Calculated properties

The initial uptake of MoO2Cl2 with no inhibitor on wurtzite CoO(0001) with 5.7 bridging OH per nm² (a model of cobalt's native oxide) versus amorphous HfO2 with 6.7 OH per nm² (precursor at 10 Pa) was studied in transition-state theory on HSE06-D3(BJ)//r2SCAN+rVV10 (no better than guessing on published processes) (remark: r2SCAN+rVV10 missed its lab check on sticking probabilities; first steps on ideal surfaces, not a film's selectivity; one patch of a glass that a learned potential made; this approach missed its lab check on selectivity; uptake on oxidised Co may be too high), where its log10 of the uptake rate on oxidised Co over that on HfO$_{2}$ at 250 °C equals 0.0, its log10 of the uptake rate on oxidised Co over that on HfO$_{2}$ at 400 °C equals 0.0 and its log10 of the uptake rate on oxidised Co over that on HfO$_{2}$ at 550 °C equals 0.0.
Within DFT (r2SCAN), F on O's site in amorphous Ga-Zn oxide (Ga:Zn = 2:1) (at an O site originally bonded to Ga at 1.84 Å, Ga at 1.86 Å, Ga at 1.89 Å) (remark: a learned potential made the glass; not checked against measurements; one site in one model; includes a lasting rearrangement of the glass) is found to have an E$_{CBM}$ - E(-/+) of -0.55 eV.
anatase-phase TiO$_{2}$ in which 1 Sc and 1 Ta replace Ti atoms in a cell of 16 formula units (lowest arrangement found, stress-free, space group Pmm2, the ideal anatase cell's axes a ≤ b) was studied in PBEsol on r2SCAN+rVV10 geometries (remark: not checked against measurements), where its average Born effective charge of Ti along the a axis equals 6.48 e, its average Born dynamical charge of Ti along b equals 6.51 e, its average c-axis Born charge of titanium equals 5.59 e, its average Born effective charge of Sc along the a axis equals 4.56 e, its average Born dynamical charge of Sc along b equals 4.42 e and its average c-axis Born charge of scandium equals 4.28 e.
Within LAK on r2SCAN geometries, a Zn atom (bonded to 3 O and 1 H; to 4 O without the defect; 1.66 Å from the defect) at an O vacancy holding one H (charge -1; as H on metal; the missing O was bonded to 2 Ga and 2 Zn; nearest metals Ga at 1.3 Å, Zn at 1.8 Å, Zn at 2.1 Å, Zn at 3.2 Å and Zn at 3.4 Å) in a-GaZnO (Ga:Zn = 1:1) (remark: such values missed their lab check; a learned potential made the glass; metals trap two of the electrons, and in HSE06 such forms are almost never as stable as charge +1) is found to have a ⁶⁷Zn NQCC (C_Q) of 25.7 MHz.
Within r2SCAN-D4//ωB97X-D3(BJ), the electron-attachment-induced fragmentation of vapor-phase NbO(NH$_{2}$)$_{2}$ into Nb(NH$_{2}$)$_{2}$⁻ and neutral O (remark: not checked against measurements) is found to have a thermochemical reaction threshold ΔE(0 K) of 7.68 eV.
Within ωB97X-D3(BJ), gaseous AlH(OSiH3)⁺ (singlet, cation of: hydrido(siloxo)aluminium) is found to have a net atomic charge of aluminum in the Hirshfeld scheme of 1.09 e, a Hirshfeld charge on the terminal H atom bonded to the central Al of -0.02 e and a Hirshfeld charge on the siloxo ligand of -0.07 e.
Within hybrid DFT (HSE06), an N dangling bond (backed by two Ga and one Al) near the interface of Si3N4 on the polar faces of Al0.25Ga0.75N (0.9 Å into the Al0.25Ga0.75N from interface 2, the N face, (000-1), of Al0.25Ga0.75N against Si3N4, total charge 0, reaction: N• + H2 → N-H + H) (remark: one path at one site in one model; the released atom ends up bonded, not free; an end point may not be fully relaxed; the path dips below its end; not checked against measurements) is found to have a final-state energy relative to the isolated neutral dangling bond and gas-phase H$_{2}$ of -0.49 eV.
Within hybrid DFT (HSE06), Ba/Nb co-substituted Pca2₁ HfO$_{2}$ (Ba on 3.12% of cation sites, Nb on 6.25% of cation sites) (stress-free, one quasi-random Hf29Nb2BaO64 cell) (remark: not checked against measurements) is found to have an a lattice parameter of 5.267 angstrom, a b-axis length of 5.051 angstrom and a unit-cell parameter c of 5.083 angstrom.
Within DFT (r2SCAN), an O atom (bonded to 2 In and 1 Ga; 3.91 Å from the defect) at an O vacancy holding two H (charge 0; as two H on metals; the missing O was bonded to 2 In, 1 Ga and 1 Zn; nearest metals Ga at 2.1 Å, In at 2.2 Å, Zn at 2.3 Å, In at 2.5 Å and Zn at 3.2 Å) in a-InGaZnO$_{4}$ (remark: such values missed their lab check; a learned potential made the glass; the sign means little, as η is near 1) is found to have a ¹⁷O quadrupolar coupling constant C_Q of 3.86 MHz and an asymmetry parameter η of the electric field gradient tensor of 0.91.
Within LDA on r2SCAN+rVV10 geometries, a slab model of the monoclinic HfO$_{2}$ (001) surface (P21/c, free-standing, 6 cation layers) (2×1 cell, bare, doped with 2 Gd for Hf and 1 O vacancy per 53 Å² cell, dopants in the second cation layer) (remark: the same calculation in r2SCAN+rVV10 missed its lab check; includes a move of the O vacancy to the surface; the doped film is only metastable with the dopants in the middle) is found to have a seg. energy w.r.t. mid-slab (favorable if negative) of -0.573 eV per Gd.
Within B3LYP-D4/C-PCM, the second intermediate in the aqueous cleavage of the Si-Si bond of Si(SiH3)(PH2)(OH)-SiH3 (a cluster model of silicon with phosphorus) by F⁻ (3 further explicit waters, etchant at 1 mol/L, associative path; at this point: with the bond broken and a new group on the center) is found to have a Si(central)–Si(leaving) bond length of 4.144 angstrom, a Si–F bond distance (new bond) of 1.641 angstrom and an angle between the newly formed bond and the leaving-group bond of 115 deg.
the reaction SiCl* → Cl* + Si* on Ni/Si-terminated NiSi(010) (axes b < a < c) was studied in optB88-vdW//rev-vdW-DF2 (remark: not checked against measurements), where its reaction energy for separately adsorbed reactants and products equals 0.05 eV.